First-principles data

DFT-HSE06 predicts that TaNbTe<sub>8</sub> [P422, No. 89] (remark: doubtful: it includes the strain energy of another functional's geometry) has an energy of mixing from NbTe4 and TaTe4 in the P4/mcc structure of -3.274 meV/atom.